DFT results

compound, symmetry, system, method, remark, result
In2Ga2Se3Te, -, "neutral Se vacancy (site 3 of 3) in a sheet, cell size N_atoms = 32", WC, doubtful, electron affinity 4.48 eV
KRb2Ag3O6, P2/m, -, DFT (r2SCAN), -, mean distance from Rb to its 10 nearest neighbours 2.946 Å; mean distance from K to its 10 nearest neighbours 2.921 Å